Computed values

•Si≡(Ge,O,Si) dangling bond near the interface of the HfO$_2$/SiO$_2$/Si$_{0.5}$Ge$_{0.5}$(001) stack with the Si$_{0.5}$Ge$_{0.5}$ strained to Si (0.4 Å into the Si0.5Ge0.5 from interface 4, the lower (001) face of Si0.5Ge0.5 against SiO2, total charge 0, reaction: among the atoms of Si• + HF, a step that breaks Hf-F and forms Si-F) was studied in RPBE + transition-state theory with a kT/h prefactor (remark: one path at one site in one model; a more direct path may be much lower; the reactants have a lower arrangement; not checked against measurements), where its log₁₀(k$_f$ / s⁻¹) at 125 °C equals -4.2 and its log₁₀(k$_f$ / s⁻¹) at 400 °C equals 3.0.
CH$_2$OH* → CH$_2$* + OH* on the Al/Cu-terminated η2-CuAl(001) surface, indexed with b < c < a was studied in harmonic transition-state theory on RPBE//rev-vdW-DF2, where its 200 °C forward rate constant, log10(k/s⁻¹) equals 8.1, its 300 °C forward rate constant, log10(k/s⁻¹) equals 9.2, its 400 °C forward rate constant, log10(k/s⁻¹) equals 10.0 and its base-10 logarithm of the per-site reverse rate constant in s⁻¹ at 300 °C and unit coverages equals -1.5.
Within HSE06 hybrid DFT, Hf substituting for Si near the interface between HfO$_2$ and Si(001) (8.1 Å into the Si from interface 2, the lower (001) face of Si against HfO2, at a site bonded to 4 Si) (remark: one site in one model; its depth differs with its charge; this method missed its lab check) is found to have an isotropic part of the 177Hf hyperfine tensor at the atom with the largest spin, charge state +1 of 26.8 MHz.
Within rev-vdW-DF2, magnesium cluster (n = 3) on a bare AlN(10-10) substrate (most stable configuration found, no reaction with the surface) (remark: the same calculation in r2SCAN+rVV10 missed its lab check) is found to have an energy gain per atom on clustering of isolated adatoms (positive if clustering is favorable) of -0.02 eV, an E$_{form}$ per atom (vs. bulk metal) of 0.07 eV and an average binding energy per atom of the supported cluster, free-atom reference (positive = bound) of 1.30 eV.
The reaction Si-O + HCl → Si-Cl + H-O of one molecule with one Si-O bond in borophosphosilicate glass with three B and two P to 14 Si (modelled as Si28B6P4O75) (at one 1.62 Å bond picked for a low transition state, with the attacked Si bonded to 4 O, and the leaving O to 2 Si at an angle of 137° to the bond) was studied in PBE0-D3(BJ) on r²SCAN+rVV10 geometries (remark: the glass is a bond-switching model), where its calculated band gap E$_g$ at Γ of the pristine host (no molecule present) equals 7.73 eV, its calculated zone-centre energy gap of the cell before the neighbouring molecule reacts equals 7.55 eV and its calculated zone-center band gap of the reacted supercell equals 7.77 eV.
Within r²SCAN ΔSCF on r²SCAN+rVV10 geometries, a C atom (bonded to H, O and 2 C; one of 4 alike) of intact adsorbed Ti(OiPr)4 on clean Ir(111) surface (areal coverage of 0.63 per square nanometer) (remark: its lab check passed, but had no case like this) is found to have a BE(C 1s) relative to the Fermi edge with single-line experimental calibration of 285.84 eV.
An O atom (neighbours Zn at 1.90 Å (which has 4 O), Zn at 1.95 Å (4 O), Zn at 1.97 Å (4 O), Zn at 2.10 Å (4 O); 3.32 Å from the defect) at an O vacancy with one H 2.2 Å away (charge 0; as H on metal; the missing O was bonded to 4 Zn; the metals nearest to the vacant site are Zn at 1.5 Å, Zn at 2.3 Å, Zn at 2.9 Å, Zn at 3.1 Å and Zn at 3.2 Å) in amorphous indium gallium zinc oxide with an atomic ratio of In:Ga:Zn = 1:1:4 was studied in HSE06 on r²SCAN geometries (remark: a learned potential made the glass; it may ionize in a larger cell; this form is never the stable one in HSE06), where its s-like net spin within the atom's PAW radius equals 0.006 electrons and its atomic p spin population (PAW sphere) equals 0.029 electrons.
Interstitial hydrogen paired with silicon substituting for boron in cubic BN [F-43m] (charge +1, spin 1/2, about C3v symmetry, nucleus: N with 3 B at 1.56 to 1.59 Å and 1 Si at 1.70 Å, 1.97 Å from the atom with the most spin, mean of 3 alike) was studied in PBEsol on HSE06 geometries (remark: this charge is never the stable one), where its a$_{iso}$(¹⁴N) equals 12.9 MHz, its ¹⁴N anisotropic hyperfine constant b (A∥ = a + 2b) equals 3.24 MHz, its ¹⁴N quadrupole coupling constant e²qQ/h equals -0.59 MHz and its N↑ − N↓ in the atom's Voronoi cell equals 0.053 electrons.
An O atom (bonded to 2 In and 1 Zn; 2.98 Å from the defect) at two interstitial H from a split H2 (charge 0; as one H on metal and a hydroxyl; the metals nearest to either H are Zn at 1.7 Å, In at 2.1 Å, Zn at 2.5 Å, Zn at 2.5 Å and In at 2.7 Å) in a-InGaZnO$_4$ (cooling rate 270 K/ps) was studied in HSE06 on r²SCAN geometries (remark: such values missed their lab check; a learned potential made the glass), where its ¹⁷O NMR quadrupolar coupling parameter C_Q equals 4.21 MHz.
InSb (space group F-43m) doped with 4.5×10²⁰ cm⁻³ Cd occupying 3.12% of the In sublattice (ordered neutral dopants, lattice constants fixed at pristine r2SCAN+rVV10 values) was studied in r2SCAN meta-GGA (remark: the same calculation in HSE06 missed its lab check), where its SOC-induced change in optical effective mass (undoped host, rigid bands, same hole concentration) equals 25 %.
Si (Fd-3m) with Se on 0.781% of the Si sites (3.9×10²⁰ cm⁻³) (periodic array of neutral dopants, at the undoped r2SCAN lattice, no spin-orbit coupling) was studied in LAK on r²SCAN geometries (remark: not checked against measurements; its carriers are neither clearly free nor bound; the conduction band edge is ill-defined), where its doping-induced shift of the lowest level of the split conduction band edge equals -0.210 eV, its unfolded spectral weight of the lowest component of the split conduction band minimum equals 44 %, its doping-induced shift of the second-lowest level of the split conduction band edge equals 0.031 eV, its spectral weight of the second-lowest sublevel of the split CBM equals 33 %, its change in energy on doping of the third-lowest component of the split conduction band edge equals 0.197 eV and its spectral weight of level 3 (third-lowest in energy) of the split conduction band edge equals 22 %.
Within DFT (PBEsol), the band of the bend of CH bonded to two C and Ir (mixed with the C-C stretch of CH bonded to two C and Ir; scissor of CH2 bonded to two C; the highest in wavenumber of 8 such; one mode per cell) at the reacting site after the step O-H* + Ir(EtCp)(cod) → O-Ir(cod)* + EtCpH (cod = 1,5-cyclooctadiene) on α-cristobalite SiO2(101) with 4.9 single silanols per nm² (1.6 nm² cell) (remark: not checked against measurements; another conformer than in r2SCAN+rVV10; the product may have lower forms) is found to have an IR intensity per cell with the field normal to the surface of 0.0 km/mol.